First-principles data

Calculations on CaGaAlSe2S2 in P2_1 (+1.6% biaxial strain in the (010) plane) with r2SCAN yield a (010) out-of-plane strain of -0.697 %.